Calculated properties

1. near-interface V_Ge in a SiO2/Si0.5Ge0.5(001) stack (Si0.5Ge0.5 strained to the Si lattice), 4.9 Å into the Si0.5Ge0.5 from interface 1, site bonded to 2 Ge and 2 Si, Fermi level set to the Si0.5Ge0.5 valence-band maximum, relative to Ge: HISS (remark: one site in one model; not checked against measurements) formation energy, charge state +1 4.17 eV, formation energy, charge state 0 4.10 eV, formation energy, charge state -1 4.34 eV
2. amorphous InGaZnO4 bearing 6.9 OH groups per square nanometer, Hf atom (in C6H16HfN2; bonded to 2 N, and to 3 O of the surface) of the adsorbed product of the step O-H* + O-Hf(NEtMe)3* → (O)2Hf(NEtMe)2* + HNEtMe (earlier: Hf(NEtMe)4 binds at O-H and loses NEtMe as HNEtMe), coverage 0.86 × 10¹⁴ cm⁻²: HSE06 ΔSCF on r²SCAN+rVV10 geometries (remark: not checked against measurements; one small patch, and a learned potential made the glass; the surface is metastable, as it has a lower form; the product may have lower forms; less sure for a transition metal in a compound) Hf 4f7/2 core-level shift with respect to Hf bound to 4 N in gas-phase TEMAH 0.58 eV
3. intermetallic Ni2Al3 [P-3m1], iodine interstitial defect (I_i), ground-state site, kick-out geometry with I on the Al site, I neighbors: 6 Ni and 6 Al, matrix Al shifted off-lattice, I source gas: I2: DFT-r2SCAN (remark: not checked against measurements; the lowest interstitial has a host atom off its site, which may take a high barrier to reach; in the undisturbed crystal it would dissolve less, bind to vacancies much more strongly and perhaps move faster) solution energy without ZPE correction 4.44 eV, solution energy E_sol including zero-point energy 4.46 eV
4. amorphous hydrogenated silicon carbide (a-SiC:H) containing 42 at.% hydrogen (Si40C44H60 model), reaction Si-CH3 + H2S → Si-SH + CH4 of one molecule with one Si-CH3 bond, at one typical 1.88 Å bond of the attacked SiC4 unit, leaving-group C attached to 3 H and 1 Si, its other bonds at 106°, 108° and 120° to this one: r²SCAN+rVV10 (remark: this method missed its lab check on reaction energies; the glass is a bond-switching model) reaction energy (relative to the gas-phase molecule and pristine glass, by-product in the gas phase, negative if exothermic) -0.86 eV
5. amorphous Ga2O3, Ga atom (bonded to 5 O; 3.91 Å from the defect) at an O vacancy (charge 0; the missing O was bonded to 4 Ga; nearest metals Ga at 2.0 Å, Ga at 2.1 Å, Ga at 2.3 Å, Ga at 2.3 Å and Ga at 3.1 Å): LAK on r²SCAN geometries (remark: such values missed their lab check; a learned potential made the glass) ⁷¹Ga quadrupolar coupling constant C_Q -23.4 MHz
6. the gas-phase reaction HfCp2Cl2 + Si(NH2)4 → Hf(NH2)Cp2Cl + SiCl(NH2)3, second reactant: a molecular model of an amino group; surface modeled: silicon nitride: PW6B95-D3(BJ)//ωB97X-D3(BJ) (remark: not checked against measurements; part of the path wasn't followed, so the barrier may be higher) ΔH‡(298 K) relative to separated reactants on the singlet surface 79.8 kJ mol⁻¹
7. amorphous GaZnO_x (Ga/Zn = 5/1), Ga atom (with a share of the trapped electrons; neighbours O at 1.84, 1.89 and 2.04 Å; H at 2.20 Å; nearest metal Ga at 2.39 Å; 1.92 Å from the defect) at an O vacancy holding one H (charge -1; as H on metal; the missing O was bonded to 3 Ga; nearest metals Ga at 1.9 Å, Ga at 2.0 Å, Ga at 2.5 Å, Ga at 2.9 Å and Zn at 3.0 Å): HSE06 on r²SCAN geometries (remark: such values missed their lab check; a learned potential made the glass; metals trap two of the electrons; includes a lasting rearrangement of the glass) ⁷¹Ga quadrupolar coupling constant C_Q 40.4 MHz, EFG tensor asymmetry 0.63
8. the reaction Ir(hfac)(CO)2* → Ir(hfac)(CO)* + CO* on Ir(211) precovered with 2.2 B per nm², 1.82 nm² cell, hfac: hexafluoroacetylacetonate: rev-vdW-DF2 (remark: this method missed its lab check on clean surfaces' barriers; it binds differently on the clean surface) ETS(covered) − ETS(clean), both relative to the gas phase 1.06 eV
9. the reaction CHCHCHCC* → C2H2* + CHCC* on Hf/N-terminated HfN(100): optB88-vdW//rev-vdW-DF2 (remark: the same calculation in rev-vdW-DF2 missed its lab check) forward barrier Ea,fwd, referenced to the adsorbed reactant 1.15 eV
10. amorphous GaZnO_x (Ga/Zn = 1/1), O atom (bonded to 3 Ga; 3.64 Å from the defect) at interstitial H (charge -1; as H on metal; nearest metals Zn at 1.7 Å, Ga at 1.8 Å, Zn at 3.1 Å, Zn at 3.2 Å and Ga at 3.2 Å): DFT-r2SCAN (remark: not checked against measurements; a learned potential made the glass; usually not the lowest form at this charge; without the cell's charged background, about 0.2 eV higher per unit of positive charge; with the core hole its sign may differ) initial-state O 1s core-level shift (CLS) from the mean O binding energy in the defect-free film -0.03 eV, initial-state oxygen 1s core-electron binding energy minus that of the same atom without the defect -0.07 eV
11. bare monoclinic HfO2(001), surface O atom (bonded to 2 Hf; level with the adsorbate-free surface's top heavy atom) beside intact adsorbed SiMe3Cl, coverage 0.95 per nm²: HSE06 ΔSCF on r²SCAN+rVV10 geometries (remark: its lab check passed, but had no case like this; the surface is metastable, as it has a lower form; at best metastable, as a reacted form is lower; a bond of the surface opens) O 1s core ionization energy (relative to the vacuum level of the surface with no adsorbate, calibrated using one experimental peak) 534.89 eV, O 1s BE shift from the substrate signal -1.15 eV
12. polar orthorhombic (Pca21) Hf0.25Zr0.75O2 with Mg on 6.25% of the cation sites and compensating vacancies on 3.12% of the O sites, stress-free, Zr23Hf7Mg2O62 SQS supercell, one configuration: r²SCAN+rVV10 (remark: not checked against measurements) BH 207 GPa, shear modulus (Voigt–Reuss–Hill average) 96 GPa
13. bare Al(111), O atom (bonded to C and Si; O-C 1.44 Å, O-Si 1.61 Å; one of 2 alike) of intact adsorbed Si(OEt)4, coverage 0.91 per nm²: PBEsol ΔSCF on r²SCAN+rVV10 geometries (remark: not checked against measurements; the hole is probably overscreened in this small cell) core-level O 1s binding-energy shift (relative to O bonded to C and Si in gaseous Si(OEt)4, after adding the adsorbate-free surface's work function) 0.03 eV
14. the transition state of the gas-phase ligand exchange MoCp2Cl2 + AlCl3 → MoCpCl3 + AlCpCl2, singlet path, step 1 of 2: ωB97X-D3(BJ) (remark: spin-contaminated) r_Mo–C (bond cleaved in the reaction) 2.21 Å, Mo–C Mayer BO (bond cleaved in the reaction) 1.83, r_Al–Cl (bond cleaved in the reaction) 2.13 Å, Al–Cl Mayer BO (bond cleaved in the reaction) 0.98, distance between the Mo and Cl atoms that become bonded in the reaction 3.31 Å, Mo–Cl Mayer BO (bond made in the reaction) 0.19
15. hydroxylated hexagonal La2O3(0001) (10.0 OH nm⁻²), reaction O-H* + O-Ti(NMe2)3* → (O)2Ti(NMe2)2* + HNMe2 (later ligand exchange; following O-H* + Ti(NMe2)4 → O-Ti(NMe2)3* + HNMe2; the grafted Ti is bonded to one O and one OH of the surface), 1.20 nm² supercell: rev-vdW-DF2//r²SCAN+rVV10 (remark: not checked against measurements; includes a rearrangement after desorption; other bonds change too) energy needed to release the adsorbed product into the gas phase -0.06 eV
16. a-InGaZnO (In:Ga:Zn = 3:2:1), In atom (bonded to 5 O at 2.05 to 2.20 Å), defect-free, melt-quenched sample 5: LAK on r²SCAN geometries (remark: such values missed their lab check, which had only other elements; a learned potential made the glass) ¹¹⁵In quadrupolar coupling constant C_Q 285 MHz
17. reaction Rh(cod)(Cp)* + O* → Rh(Cp)* + cyclo[CH(O)CH2CH2CHCHCH2CH2CH]* on Rh(211) precovered with 7.9 O per nm², 1.78 nm² cell, cod: 1,5-cyclooctadiene: RPBE//rev-vdW-DF2 (remark: the surface itself rearranges; the layer rearranges into a higher form than its reference, and a lower one may exist; an adsorbate's ring lies on the surface, and has nearly left its metal; the barrier may be too high, as the path starts above the reactants' lowest state; the barrier may be too low, as DFT didn't follow the whole path; DFT didn't follow the whole path; the top lies below the separated reactants or products) E_act vs. separately adsorbed reactants -0.05 eV
18. ScI3* dissociation to ScI2* and I* on the Al/Sc-terminated Al3Sc(111) surface at a preadsorbed C2H5 coverage of 5.2 nm⁻², supercell area of 1.16 nm²: harmonic transition-state theory on RPBE//rev-vdW-DF2 (remark: the layer rearranges into a higher form than its reference, and a lower one may exist; getting through the layer probably has a higher barrier; only an estimate, as no saddle converged; may be too fast, as any rise to the separated fragments isn't counted) log10 of the forward rate constant in s⁻¹ at 200 °C -12.2, log10 of the forward rate constant in s⁻¹ at 300 °C -7.9, log10 of the forward rate constant in s⁻¹ at 400 °C -4.9, log10(reaction probability per collision from the gas) at 300 °C, site blocking by the layer ignored -24.3
19. wurtzite AlN co-doped with Mg (4.17% of cation sites) and Ge (4.17% of cation sites), 0 GPa, one Al44Mg2Ge2N48 quasirandom supercell, lowest of the unconstrained ferroelectric switching paths found, 48 formula units: r²SCAN+rVV10 transition-state volume per cation 21.37 Å³, c/a ratio at the transition state 1.619, theoretical electronic band gap (at the transition state) 3.99 eV
20. (0001)-oriented wurtzite Ga0.67Sc0.33N between short-circuited rhodium-terminated RhAl(001) electrodes, 8 cation layers, chemically ordered alloy with zigzag chains of the minority cation, CsCl-structured RhAl strained to fit the film, sharp single-domain model, layers numbered in the direction of the polarization: r²SCAN+rVV10 (remark: not checked against measurements) cation–anion polar displacement along the film normal in cation plane 1 0.54 Å, cation–anion polar displacement along the film normal in cation plane 2 0.57 Å, cation–anion polar displacement along the film normal in cation plane 3 0.57 Å, cation–anion polar displacement along the film normal in cation plane 4 0.57 Å, cation–anion polar displacement along the film normal in cation plane 5 0.57 Å, cation–anion polar displacement along the film normal in cation plane 6 0.57 Å
21. amorphous In-Zn oxide (In:Zn = 5:1), O atom (bonded to 3 In; 3.15 Å from the defect) at an O vacancy (charge +2; the missing O was bonded to 3 In; nearest metals In at 2.3 Å, In at 2.5 Å, In at 3.2 Å, In at 3.6 Å and In at 3.7 Å): DFT-r2SCAN (remark: not checked against measurements; a learned potential made the glass; includes a lasting rearrangement of the glass; without the cell's charged background, about 0.2 eV higher per unit of positive charge; with the core hole its sign may differ) initial-state O 1s core-level shift (CLS) from the mean O binding energy in the defect-free film -0.51 eV, initial-state oxygen 1s core-electron binding energy minus that of the same atom without the defect 0.24 eV
22. otherwise adsorbate-free InSb(110) surface, reaction C2H5* + H* → C2H6(g) (recombinative desorption) at two top atoms that face each other across a trough (In-C2H5 and Sb-H), 1.80 nm² supercell: RPBE//r²SCAN+rVV10 (remark: r2SCAN+rVV10 missed its lab check on barriers) E_act 0.87 eV, reverse reaction barrier relative to the adsorbed product state 2.20 eV
23. amorphous HfO2 film on amorphous InGa3Zn2O8, Hf atom (bonded to 6 O at 2.04 to 2.21 Å; 4.6 Å from the defect's centre; 0.1 Å into the amorphous InGa3Zn2O8 from the interface) at an O vacancy with added N (charge +5; 0.3 Å into the amorphous InGa3Zn2O8 from the interface) in a stack: PBEsol ΔSCF on HSE06 geometries (remark: atoms' shifts narrowly missed their lab check; one small model of the interface; includes a wider rearrangement of the stack; atoms move off their sites; the frozen core made Hf's shifts 21% too large in test molecules; includes this model's interface dipole) Hf 4f binding energy shift relative to the average inside the defect-free amorphous HfO2 0.54 eV, ΔE_init(Hf 4f) relative to the mean binding energy inside defect-free a-HfO2 0.56 eV, core-hole relaxation contribution to the Hf 4f chemical shift vs. the defect-free a-HfO2 interior average -0.02 eV
24. atomic H adsorbate on the Si termination of TaSi2(10-12) after preadsorption of CH3 to a surface density of 7.9 per nm², supercell area of 1.53 nm²: rev-vdW-DF2 (remark: this method missed its lab check on clean surfaces; the surface itself rearranges; the layer has a lower arrangement that the search missed) E_f [reference species: H2(g)] -0.73 eV, ΔE_ads relative to the clean surface (positive = weaker adsorption) -0.37 eV
25. first intermediate in the aqueous cleavage of the Hf-O bond of Hf(OSiH3)2(OH)-OSiH3 (a cluster model of a silicate of Hf) by HF with H3O⁺, 3 further explicit waters, etchant at 1 mol/L, its parts already together, a path on which the metal first binds the new group; at this point: with the bond whole and a new group other than water on the metal: ωB97M-V/SMD//B3LYP-D4 WBI(Hf–O_leaving) 0.52, IAO charge on the central Hf atom 1.76 e, IAO charge on the leaving O -0.95 e, Hf-F WBO (newly formed bond) 0.67
26. amorphous InZnO_x (In/Zn = 1/3), O atom (neighbours Zn at 1.88 Å (which has 4 O), Zn at 1.94 Å (4 O), Zn at 1.97 Å (4 O), Zn at 1.99 Å (4 O)), defect-free quenched configuration #6, spectral broadening 1 eV, measured ZnO peak used as the energy calibration standard: r²SCAN with half a core hole (remark: not checked against measurements; a learned potential made the glass) O K-edge XAS cross section at the maximum of the sole peak 1.53 Mb
27. the reaction SiN(C(CH3)(NCH3))(CH3)* → Me-amd* + Si* on Co/Si-terminated CoSi2(110), Me-amd: N,N'-dimethylacetamidinate: RPBE//rev-vdW-DF2 (remark: not checked against measurements) reaction energy with each species adsorbed separately 0.39 eV
28. PH3/zb-ZnS(110) (clean), undissociated, 0.82 molecules/nm²: rev-vdW-DF2//r²SCAN+rVV10 (remark: the same calculation in r2SCAN+rVV10 missed its lab check) binding energy to the surface (negative if bound) -0.69 eV
29. Nb2N [P-31m], interstitial Ir: PBEsol on r²SCAN geometries (remark: not checked against measurements; a lower, disordered structure isn't counted) solution energy of Ir relative to bulk Ir 6.08 eV
30. hydroxylated m-ZrO2(001) slab with 7.5 bridge-bonded OH per nm² of surface, surface O atom (bonded to 2 Zr, and to Al of the adsorbate; 0.7 Å below the adsorbate-free surface's top heavy atom) beside the adsorbed product of the step O-H* + AlMe2(OiPr) → O-AlMe(OiPr)* + CH4, coverage 0.93 × 10¹⁴ cm⁻²: r²SCAN+rVV10 (remark: the product may have lower forms) minimum O–Zr bond length 2.06 Å, d_max(O–Zr) 2.18 Å, interatomic distance of the O-Al bond (substrate to adsorbate) 1.83 Å
31. Nb(110) slab, initially bare, with F surface coverage of 13.0 atoms per square nanometre, reaction 1/2 F2(g) → F(surface), 0.92 nm² supercell: rev-vdW-DF2//r²SCAN+rVV10 (remark: r2SCAN+rVV10 missed its lab check) average ΔE of reaction over the coverage range from zero to the present coverage -4.75 eV, coverage-averaged reaction energy, 9.8 nm⁻² → this coverage -4.74 eV
32. Mo(C6H6)(CO)3 adsorbed on Mo(110) precovered with 9.1 O per nm², 1.75 nm² cell: r²SCAN+rVV10//rev-vdW-DF2 (remark: the same calculation in rev-vdW-DF2 missed its lab check on clean surfaces; it may split as it lands) ΔE_ads relative to the clean surface (positive = weaker adsorption) 0.86 eV